At the hybrid DFT (HSE06) level, a neutral O vacancy (site 2 of 3) in Lu2TiO5 in C2/c (32-atom cell) shows a computed largest eigenvalue gap in the neighborhood of the Fermi level of 3.376 eV and a computed E_gap (HOMO-LUMO) of 1.311 eV.